Task: estimate the HSE06 result for a (0001) slab of V4Mo3 (R-3m, No. 166) (18.6 Å thick layer).
Answer: calculated bandgap energy 0.00 eV

Q: What does PBEsol give for a Pt-for-Rh substitution in RhCoNiAl3 (P4mm, No. 99) (1/4 substitution)?
A: The substitution energy E_sub is 0.25 eV.